Formula & Space group & Theory & Density of states at the Fermi energy [per eV per atom] \\
\hline
Ti2RhPdCu2Al2 & P-4m2 & r²SCAN & 0.64 \\